Simulation summary

ωB97M-V//r2SCAN+rVV10 run on amorphous SiO2 with 4.1 OH per nm², carrying the product of O-H* + Mo(cht)(CO)3 → O-Mo(CO)3(cht·H)*, reaction Mo(CO)3(cht·H)* + H2 → Mo(CO)2(cht·H)(H2)* + CO, 1.45 nm² cell (remark: not checked against measurements; one patch of a glass that a learned potential made; the slab has a lower form) finished: reaction energy to the fully separated products, referenced to the separated reactants = 0.71 eV
r2SCAN+rVV10 run on organosilicate glass (SiCOH) with one methyl group to each Si (modelled as Si22C22O33H66), reaction Si-O + HCl → Si-Cl + H-O of one molecule with one Si-O bond, at one 1.61 Å bond picked as typical, with the attacked Si bonded to 3 O and 1 C, and the leaving O to 2 Si at an angle of 149° to the bond (remark: this method missed its lab check on reaction energies; the glass is a bond-switching model) finished: energy of reaction from the separated gas molecule and glass, negative when energetically favored = 0.42 eV
rev-vdW-DF2 run on reaction P2* → 2 P* on Si-terminated CoSi2(111) (remark: not checked against measurements) finished: surface reaction energy ΔE, each adsorbate in its own cell = 0.27 eV
rev-vdW-DF2 run on CH3CCH* dissociation to CH3C* + CH* on Al3Ti(110)-Al (remark: not checked against measurements) finished: surface reaction energy ΔE, each adsorbate in its own cell = 0.34 eV
optB88-vdW//r2SCAN+rVV10 run on a-Al2O3 with a surface OH coverage of 7.2 per nm², reaction O-H* + BCl3 → O-BCl2* + HCl, 1.11 nm² cell (remark: not checked against measurements; one patch of a glass that a learned potential made; the slab has a lower form) finished: ΔE_r for non-interacting reactants going to non-interacting products, with the surface annealed = -1.20 eV
r2SCAN+rVV10 run on H-terminated Ge(110) except at the reaction site, reaction Si2H5* → SiH* + SiH4(g) (elimination from an adsorbed fragment; the group's SiH3 leaves with one of its own H atoms) at two bonded surface atoms (Ge-Si2H5 and Ge-H), 1.36 nm² cell (remark: not checked against measurements) finished: reaction energy to the separated products = 1.99 eV, energy of reaction to the adsorbed products (desorption not included) = 1.77 eV, ΔE_des of the gaseous product = 0.22 eV
optB88-vdW//rev-vdW-DF2 run on formation of CH3CH(CH3)CH3* and TaI4* from Ta(CH3CH(CH2)CH3)I4* and H* on the Al termination of Al3Ta(110) (remark: this method puts whole depositions too far uphill) finished: surface reaction energy ΔE, each adsorbate in its own cell = -1.69 eV
r2SCAN+rVV10//rev-vdW-DF2 run on splitting of chemisorbed SiCl2 into adsorbed SiCl and a chlorine adatom on Si-terminated TaSi2(10-12) (remark: not checked against measurements) finished: surface reaction energy ΔE, each adsorbate in its own cell = -0.83 eV
optB88-vdW//rev-vdW-DF2 run on splitting of adsorbed MoOI4 into adsorbed MoOI3 and one iodine adatom on the silicon-terminated (10-11) plane of hexagonal MoSi2 (remark: this method puts whole depositions too far uphill; the surface itself rearranges) finished: surface reaction energy ΔE, each adsorbate in its own cell = -1.18 eV
HSE06-D3(BJ)//r2SCAN+rVV10 run on InF3(01-12) surface, ligand transfer F* + AlCl(CH3)2 → Cl* + AlF(CH3)2, which hands Cl to a top In atom (originally bonded to 6 F), 1.17 nm² cell (remark: not checked against measurements; other bonds change too) finished: energy of the separated products relative to the separated reactants = -0.27 eV, energy of reaction from the isolated reactants to the adsorbed products, without desorption = -2.86 eV, energy change on desorption of the gaseous product = 2.59 eV
RPBE//rev-vdW-DF2 run on loss of one H atom from adsorbed CH3CH2CH3 to the Cu(111) surface, leaving CH3CH2CH2* and H* (remark: not checked against measurements) finished: surface reaction energy ΔE, each adsorbate in its own cell = 1.22 eV
rev-vdW-DF2//r2SCAN+rVV10 run on bare W(110), reaction HfCl4 → HfCl3* + Cl* at a full inhibitor layer of trichloro(propyl)silane (bound by Si(nPr)Cl3 → SiC3H7* + 3 Cl*; 1.3 per nm²), 1.48 nm² cell (remark: not checked against measurements; the inhibitors move aside, over an unknown barrier) finished: ΔE_r for forming the adsorbed products from the non-interacting reactants = -1.98 eV
ωB97M-V//r2SCAN+rVV10 with a CCSD(T) cluster correction run on 4H-polytype SiC, (0001) surface with bilayer steps, remaining dangling bonds terminated by H, reaction PH2* → PH* + H* (decomposition of an adsorbed fragment; the group's H moves to a surface C atom that is two bonds from its site) at two neighbouring atoms of a step's edge (C-PH2 and bare C), 2.62 nm² cell (remark: not checked against measurements) finished: Δ_rE = -1.15 eV
optB88-vdW//r2SCAN+rVV10 run on hydroxylated monoclinic ZrO2(-111), with 4.5 bridging OH per nm², reaction O-H* + MoO2Cl2 → O-MoO2Cl* + HCl at a full inhibitor layer of (dimethylamino)trimethylsilane (bound by SiMe3(NMe2) + H* → SiC3H9* + C2H7N; 3.0 per nm²), less one molecule per cell,, 1.33 nm² cell (remark: not checked against measurements) finished: reaction energy to the fully separated products, referenced to the separated reactants = -1.31 eV
RPBE//rev-vdW-DF2 run on loss of one H atom from adsorbed HCHO to the Co(0001) surface, leaving HCO* and H* (remark: not checked against measurements) finished: surface reaction energy ΔE, each adsorbate in its own cell = -0.24 eV
r2SCAN+rVV10//rev-vdW-DF2 run on SiH2N(CH3)2* dissociation to SiHN(CH3)2* + H* on the NiSi(111) surface exposing both Ni and Si (remark: not checked against measurements) finished: surface reaction energy ΔE, each adsorbate in its own cell = -0.66 eV
rev-vdW-DF2 run on scission of surface-bound CH3C(C)CO into surface-bound CH3CC and CO on Ru(0001) (remark: not checked against measurements) finished: surface reaction energy ΔE, each adsorbate in its own cell = -0.46 eV
HSE06-D3(BJ)//r2SCAN+rVV10 with a ωB97M-V cluster correction run on Si(111), with one F on each top Si atom, etch step (*Si)SiF3 → *SiF + SiF2(g) (SiF2 leaving; once the site has reacted with 2 F2), 1.15 nm² cell (remark: r2SCAN+rVV10 missed its lab check on desorption; an adsorbed atom starts beneath the surface) finished: reaction energy to the separated products = 1.59 eV, energy change on desorption of the gaseous product = 0.38 eV
optB88-vdW//rev-vdW-DF2 run on the reaction Al(iPr-amd)I* → AlI* + iPr-amd* on Al/Ni-terminated NiAl(110), iPr-amd: N,N'-diisopropylacetamidinate (remark: this method puts whole depositions too far uphill; a bond is so stretched that an adsorbate may be little more than its pieces) finished: surface reaction energy ΔE, each adsorbate in its own cell = 0.67 eV
r2SCAN+rVV10//rev-vdW-DF2 run on surface reaction MoO2(NH3)Cl(ads) → MoO2(HCl)(NH2)(ads) on Mo/N-terminated β-Mo2N(001) (remark: this method puts whole depositions too far uphill; a bond is so stretched that an adsorbate may be little more than its pieces) finished: surface reaction energy ΔE, each adsorbate in its own cell = 1.58 eV
RPBE//rev-vdW-DF2 run on CCCC* → 2 C2* on Si-terminated NiSi2(111) (remark: not checked against measurements; the surface itself rearranges) finished: surface reaction energy ΔE, each adsorbate in its own cell = 0.26 eV
optB88-vdW//rev-vdW-DF2 run on the reaction Ni(CH2CHCH2)2* → Ni(CH2CHCH2)(CH2CHCH)* + H* on Ni-terminated δ-Ni2Si(100) (axes b < a < c) (remark: this method puts whole depositions too far uphill) finished: surface reaction energy ΔE, each adsorbate in its own cell = 0.16 eV
r2SCAN+rVV10//rev-vdW-DF2 run on SiFCH3* ⟶ CH3* + SiF* dissociation on the mixed Ru/Si-terminated (110) facet of RuSi (CsCl type) (remark: not checked against measurements) finished: surface reaction energy ΔE, each adsorbate in its own cell = 0.82 eV
rev-vdW-DF2//r2SCAN+rVV10 run on amorphous Si3N4 with 4.3 NH2 and 4.3 NH per nm², reaction N-H* + LaCp3 → N-La(C5H5)2* + CpH (LaCp3 = tris(cyclopentadienyl)lanthanum), 1.16 nm² cell (remark: not checked against measurements; its edge-sharing tetrahedra may be unusually reactive; one patch of a glass that a learned potential made; the slab has a lower form) finished: ΔE_r for forming the adsorbed products from the non-interacting reactants = -0.73 eV, reaction energy to the fully separated products, referenced to the separated reactants = -0.24 eV, gaseous product desorption energy = 0.49 eV